Formula, System, Functional, Remark, Result
the (20-25) twin boundary in WC-type MoP, -, r2SCAN + Landauer transport, this method missed its lab check on pure metals' clean boundaries; a lower structure may exist; may depend on the cell's size; may not be converged, specific resistance 1.91 fΩ m²; mean electron reflection probability 58.0 %; Landauer conductance per area 0.3043 ×10¹⁵ S/m²
the antiphase boundary on (3 1 0) with displacement vector 1/2[1 -1 1] in CsCl-type IrAl, -, LAK + Landauer transport, the same calculation in r2SCAN missed its lab check on pure metals' clean boundaries, specific resistance 4.16 fΩ m²; mean electron reflection probability 54.2 %; Landauer conductance per area 0.1305 ×10¹⁵ S/m²
asymmetric 52.2° grain boundary (3 -4 0)/(2 -11 10) (Σ75) in L12 Al3Sc, -, PBEsol + Landauer transport, the same calculation in r2SCAN missed its lab check on pure metals' clean boundaries, specific resistance 1.92 fΩ m²; mean electron reflection probability (incident from the (3 -4 0) grain) 52.6 %; mean electron reflection probability (incident from the (2 -11 10) grain) 52.3 %; Landauer conductance per area 0.2732 ×10¹⁵ S/m²
the Σ5 (310)[001] symmetric tilt grain boundary in θ-CuAl2, -, r2SCAN + Landauer transport, this method missed its lab check on pure metals' clean boundaries; may include another fault beside the boundary, specific resistance 0.503 fΩ m²; mean electron reflection probability 31.8 %; Landauer conductance per area 0.6322 ×10¹⁵ S/m²
"symmetric tilt boundary on the (11-24) plane of hcp ruthenium, rotation axis [1-100]", -, LAK + Landauer transport, the same calculation in r2SCAN missed its lab check, specific resistance 0.747 fΩ m²; mean electron reflection probability 56.9 %; Landauer conductance per area 0.7618 ×10¹⁵ S/m²
fcc-Ir(111)/B20-CoSi(001) interface, "listed from the bottom up, matched at 15:5 surface cells, strained by up to 1%, each crystal's close-packed rows turned from the last one's by 3°", PBEsol + Landauer transport, "the same calculation in r2SCAN missed its lab check on sharp joins of pure metals; an idealized interface; sensitive to the cell, as the crystal has few channels; its magnetic state is unsure", specific resistance 16.7 fΩ m²; mean electron reflection probability (incident from the lower Ir) 97.8 %; mean electron reflection probability (incident from the upper CoSi) 43.2 %; Landauer conductance per area 0.04225 ×10¹⁵ S/m²
Σ9 (111)/(-1-15)[1-10] asymmetric tilt grain boundary in rock-salt ZrN, -, LAK + Landauer transport, the same calculation in r2SCAN missed its lab check on pure metals' clean boundaries, specific resistance 1.69 fΩ m²; mean electron reflection probability (incident from the (111) grain) 66.8 %; mean electron reflection probability (incident from the (-1-15) grain) 64.3 %; Landauer conductance per area 0.3869 ×10¹⁵ S/m²
the Σ11 (332)[1-10] symmetric tilt grain boundary in bcc W, -, LAK + Landauer transport, the same calculation in r2SCAN missed its lab check, specific resistance 2.24 fΩ m²; mean electron reflection probability 62.1 %; Landauer conductance per area 0.2772 ×10¹⁵ S/m²
fcc Cu(111) / 4 atomic planes of Mo2N (fcc metal with ordered N in half of its octahedral holes)(001) / fcc Cu(111) junction, "listed from the bottom up, matched at 10:3:10 surface cells, strained by up to 2%, each crystal's close-packed rows turned from the last one's by 14° then 14°, the two leads twinned", r2SCAN + Landauer transport, this method missed its lab check on sharp joins of pure metals; an idealized interface, specific resistance 2.49 fΩ m²; mean electron reflection probability 73.5 %; Landauer conductance per area 0.2954 ×10¹⁵ S/m²
Σ3 (112)[1-10] symmetric tilt grain boundary in fcc Rh, -, LAK + Landauer transport, the same calculation in r2SCAN missed its lab check, specific resistance 0.348 fΩ m²; mean electron reflection probability 44.8 %; Landauer conductance per area 1.288 ×10¹⁵ S/m²
the bcc Mo(110) / 12.5 Si atoms per nm² / bcc Mo(110) junction, "listed from the bottom up, close-packed rows parallel", LAK + Landauer transport, the same calculation in r2SCAN missed its lab check on sharp joins of pure metals; an idealized interface; a lower structure may exist, specific resistance 1.67 fΩ m²; mean electron reflection probability 65.1 %; Landauer conductance per area 0.3902 ×10¹⁵ S/m²
the (201) twin boundary in MnP-type NiSi, -, PBEsol + Landauer transport, the same calculation in r2SCAN missed its lab check on pure metals' clean boundaries, specific resistance 1.21 fΩ m²; mean electron reflection probability 44.2 %; Landauer conductance per area 0.3667 ×10¹⁵ S/m²